Computed values

According to r2SCAN ΔSCF on r2SCAN+rVV10 geometries, a surface Hf atom (bonded to 6 O, and to F of the adsorbate; 1.3 Å below the adsorbate-free surface's top heavy atom) beside reacted SiMe3F (split into C3H9Si (on O) and F (on Hf)) on clean m-HfO₂(1̄11) (0.76 nm⁻² coverage) (remark: its lab check passed, but had no case like this; its calibration, in a metal, may not carry over; other products may be lower; less sure for a transition metal in a compound) has an EB(Hf 4f7/2) (adsorbate-free surface E_vac = 0, calibrated to one experimental line) of 21.66 eV.